{"formula": "monoclinic GeSiC3", "sg": "Cm", "case": "neutral Ge monovacancy (V_Ge) (site 2 of 2), 50 atoms per supercell", "xc": "DFT-r2SCAN", "maximum host-atom displacement Δr_max [Å]": 0.348}
{"formula": "orthorhombic Fr2MgS2", "sg": "Ibam", "case": "neutral Mg interstitial (Mg_i), 30 atoms per supercell", "xc": "DFT-r2SCAN", "maximum host-atom displacement Δr_max [Å]": 0.649}
{"formula": "SrPbTeO6", "sg": "P312", "case": "neutral Pb interstitial, 27-atom cell", "xc": "DFT-r2SCAN", "maximum host-atom displacement Δr_max [Å]": 1.867}
{"formula": "trigonal Hf3W3C4Si2", "sg": "P3m1", "case": "neutral Hf monovacancy (V_Hf) (site 3 of 3), 48 atoms per supercell", "xc": "DFT-r2SCAN", "remark": "doubtful: the cells may differ in a second way, such as a distortion that only some of them made, so their differences needn't come from the stated change", "maximum host-atom displacement Δr_max [Å]": 0.208}
{"formula": "tetragonal LaTa2Ru3", "sg": "P4/mmm", "case": "neutral Ru interstitial (Ru_i), 24 atoms per supercell", "xc": "DFT-r2SCAN", "maximum host-atom displacement Δr_max [Å]": 0.435}
{"formula": "orthorhombic VW3N4", "sg": "Pmm2", "case": "neutral interstitial C atom (C_i), 32 atoms per supercell", "xc": "DFT-r2SCAN", "maximum host-atom displacement Δr_max [Å]": 0.695}
{"formula": "rhombohedral Ag3VS3Se", "sg": "R3m", "case": "neutral Ag interstitial (Ag_i), 32 atoms per supercell", "xc": "DFT-PBEsol", "maximum host-atom displacement Δr_max [Å]": 0.182}
{"formula": "orthorhombic Ca5TaN4F2", "sg": "Amm2", "case": "neutral N monovacancy (V_N) (5-fold site), 36 atoms per supercell", "xc": "DFT-r2SCAN", "maximum host-atom displacement Δr_max [Å]": 0.617}
{"formula": "orthorhombic YAuSi", "sg": "Pnma", "case": "neutral interstitial H atom (H_i), 24 atoms per supercell", "xc": "DFT-PBEsol", "maximum host-atom displacement Δr_max [Å]": 0.141}
{"formula": "tetragonal Cd4OF6", "sg": "P4_2/nmc", "case": "neutral Cd interstitial (Cd_i), 44 atoms per supercell", "xc": "DFT-r2SCAN", "maximum host-atom displacement Δr_max [Å]": 0.310}
{"formula": "rhombohedral Ca3TaO6", "sg": "R-3", "case": "neutral O monovacancy (V_O) (site 2 of 2), 40 atoms per supercell", "xc": "DFT-r2SCAN", "maximum host-atom displacement Δr_max [Å]": 0.563}
{"formula": "tetragonal YRu2Zn2C", "sg": "P4/mmm", "case": "neutral Y monovacancy (V_Y), 24 atoms per supercell", "xc": "DFT-r2SCAN", "maximum host-atom displacement Δr_max [Å]": 0.204}
{"formula": "cubic Si4Sn3Ge", "sg": "P-43m", "case": "neutral interstitial H atom (H_i), 32 atoms per supercell", "xc": "DFT-r2SCAN", "maximum host-atom displacement Δr_max [Å]": 0.480}
{"formula": "trigonal BaIrPdO6", "sg": "P312", "case": "neutral interstitial H atom (H_i), 27 atoms per supercell", "xc": "DFT-r2SCAN", "maximum host-atom displacement Δr_max [Å]": 0.358}
{"formula": "orthorhombic Nb3SiN", "sg": "Cmcm", "case": "neutral interstitial B atom (B_i), 30 atoms per supercell", "xc": "DFT-r2SCAN", "maximum host-atom displacement Δr_max [Å]": 2.300}
{"formula": "rhombohedral SrAg2Zn", "sg": "R-3m", "case": "neutral interstitial C atom (C_i), 32 atoms per supercell", "xc": "DFT-r2SCAN", "maximum host-atom displacement Δr_max [Å]": 0.439}
{"formula": "MgZrSi2O7", "sg": "C2", "case": "neutral O vacancy (site 2 of 4), 33-atom cell", "xc": "DFT-r2SCAN", "maximum host-atom displacement Δr_max [Å]": 0.809}
{"formula": "triclinic La6PtSe3S2", "sg": "P-1", "case": "neutral interstitial C atom (C_i), 36 atoms per supercell", "xc": "DFT-r2SCAN", "maximum host-atom displacement Δr_max [Å]": 0.573}
{"formula": "orthorhombic Ag2HgGeS2Te2", "sg": "Fmm2", "case": "neutral Ge monovacancy (V_Ge), 32 atoms per supercell", "xc": "DFT-r2SCAN", "maximum host-atom displacement Δr_max [Å]": 0.648}
{"formula": "orthorhombic Mo3ReS4Se4", "sg": "Pmm2", "case": "neutral interstitial H atom (H_i), 24 atoms per supercell", "xc": "r²SCAN+D3(BJ)", "maximum host-atom displacement Δr_max [Å]": 0.057}
{"formula": "orthorhombic Ag2SnSiTe4", "sg": "Fmm2", "case": "neutral Ag interstitial (Ag_i), 32 atoms per supercell", "xc": "DFT-r2SCAN", "maximum host-atom displacement Δr_max [Å]": 1.654}
{"formula": "Al2AsSb", "sg": "Pm", "case": "neutral Al interstitial, 24-atom cell", "xc": "DFT-r2SCAN", "maximum host-atom displacement Δr_max [Å]": 0.120}
{"formula": "tetragonal Sc2AsSe", "sg": "P4/mmm", "case": "neutral interstitial Ar atom (Ar_i), 32 atoms per supercell", "xc": "DFT-r2SCAN", "maximum host-atom displacement Δr_max [Å]": 0.440}
{"formula": "InGa4P2As3", "sg": "I-4m2", "case": "neutral Li interstitial, 50-atom cell", "xc": "DFT-r2SCAN", "maximum host-atom displacement Δr_max [Å]": 0.081}